With a mean-field microkinetic model on optB88-vdW//rev-vdW-DF2 (worse than guessing on published processes), we obtain for thermal ALD cycle RuCp(CO)2Et/purge/HCOOH/purge for Ru growth on Ru(10-15) (doses: 10 Pa for 2 s then 100 Pa for 10 s, with 5 s purges) (remark: this model missed its lab check; every site acts as a step edge in the model; the precursor already loosens a ligand as it lands; the model has no sink for the precursor's carbon, so any that stays limits growth; no sign that the precursor is stable) a T_max of the ALD window (temperature scan from 50 to 400 °C) of 400 °C. With a mean-field microkinetic model on r2SCAN+rVV10//rev-vdW-DF2 (worse than guessing on published processes), we obtain for thermal ALD cycle [RhCl(CO)2]2/purge/H2/purge for Rh growth on Rh(211) (doses: 10 Pa for 2 s then 100 Pa for 10 s, with 5 s purges) (remark: this model missed its lab check; every site acts as a step edge in the model; the model has no sink for the precursor's carbon, so any that stays limits growth; no sign that the precursor is stable; the slab's lower magnetic state isn't used) a T_max of the ALD window (temperature scan from 50 to 400 °C) of 250 °C.